DFT (r2SCAN) run on amorphous form of InGaZnO₄, Ga atom (bonded to 4 O; 2.82 Å from the defect) at an O vacancy (charge 0; the missing O was bonded to 1 In, 2 Ga and 1 Zn; nearest metals In at 1.6 Å, Zn at 2.0 Å, Ga at 2.3 Å, Ga at 2.5 Å and Ga at 2.8 Å) (remark: not checked against measurements; a learned potential made the glass; with the core hole its sign may differ) finished: Ga 1s XPS binding energy shift (initial-state approximation) referenced to the mean of all Ga sites in the defect-free film = 0.12 eV, defect-induced initial-state shift in the Ga 1s binding energy of the same atom = 0.17 eV